* MgCoGa (space group Imma): r2SCAN quadrupole coupling size (Co) 14.9 MHz, highest NQR line (Co) 3.14 MHz, field gradient Vzz (Ga) -8.36 ×10²¹ V/m², field gradient's asymmetry (Ga) 0.81, quadrupole coupling size (Ga) 34.6 MHz, highest NQR line (Ga) 19.1 MHz
* orthorhombic Fe2Rh (space group Cmmm, No. 65): r2SCAN energy of formation -0.2 eV per atom
* trigonal ordered Rb1.5Na0.5CoBr4 (space group P-3m1, No. 164): r²SCAN+U+rVV10 mean electron mass 27.00 electron masses
* CaPd(BO3)2 (space group R-3): r2SCAN mean electron mass 3.60 electron masses
* tetragonal CaGdAlO4 (space group I4mm, No. 107): HSE06 calculated band gap 5.0 eV [lab value: CaGdAlO4 (I4/mmm): band gap = 4.5 eV (single crystal)]
* orthorhombic Hf3Bi (space group Cmcm, No. 63): r2SCAN states at the Fermi level per eV per atom of its element (Hf 5d) 0.95, states at the Fermi level per eV per atom of its element (Bi 6s) 0.023, states at the Fermi level per eV per atom of its element (Bi 6p) 0.16
* tetragonal La2Ni2Ga (space group P4/mbm, No. 127): r2SCAN (remark: elastically unstable) elastic constant (C11) 41.1 GPa, elastic constant (C12) 96.7 GPa, elastic constant (C13) 58.3 GPa, elastic constant (C33) 109 GPa, elastic constant (C44) 35.5 GPa, elastic constant (C66) 34.0 GPa
* Zr3VF15 (space group R-3c): r²SCAN+U shifted to the HSE06 gap onset of direct absorption at 1 per μm 5.23 eV, calculated onset above band gap 1.49 eV, onset of direct absorption at 10 per μm 6.85 eV, direct absorption at 589 nm 0.00 per μm, efficiency of an ideal solar cell 0.5 μm thick by direct absorption 0.0 %
* monoclinic CsSb2 (space group C2/m, No. 12): r²SCAN+rVV10 mean electron mass 0.38 electron masses
* monoclinic C5H7N3O3 (space group P2_1/c, No. 14): r²SCAN+rVV10 electron density of states mass 11 m_e, effective density of conduction states at 300 K 8.9e+20 per cm³, distance to the next conduction band 0.00 eV, hole mass 7.7 m_e, hole density of states mass 6.8 m_e, effective density of valence states at 300 K 4.4e+20 per cm³
* monoclinic AgPSe3 (space group C2/m, No. 12): r²SCAN+rVV10 mean Bader basin volume (Ag) 21.3 Å³, mean Bader basin volume (P) 14.9 Å³, mean Bader basin volume (Se) 27.0 Å³
* BiTeI (space group P3m1): HSE06 calculated least direct gap 1.73 eV, calculated band gap with spin-orbit coupling 0.44 eV, calculated least direct gap with spin-orbit coupling 0.46 eV [lab value: band gap = 0.38 eV; BiTeI (P-3m1): band gap = 0.38 eV]
* monoclinic Cu2ZnIn2S5 (space group Cm, No. 8): r2SCAN electrons per atom (filled shells, In 5p) 1.5, electrons per atom (filled shells, S 3p) 4.9, band centre from the valence band top (filled shells, S 3p) -4.21 eV
* rhombohedral Lu3Mg2CrS8 (space group R-3m, No. 166): HSE06 calculated band gap 2.4 eV
* monoclinic Cd2PtPuO6 (space group C2/m, No. 12): r²SCAN+U electrons per atom (filled shells, Cd 4d) 9.9, band centre from the Fermi level (filled shells, Cd 4d) -7.72 eV, electrons per atom (filled shells, Pt 5d) 8.0, band centre from the Fermi level (filled shells, Pt 5d) -2.60 eV, electrons per atom (filled shells, Pu 6d) 1.6, band centre from the Fermi level (filled shells, Pu 6d) -4.55 eV
* Ca3Ni4Sn2 (space group C2/m): r2SCAN mean Bader basin volume (Ca) 14.7 Å³, mean Bader basin volume (Ni) 20.3 Å³, mean Bader basin volume (Sn) 28.7 Å³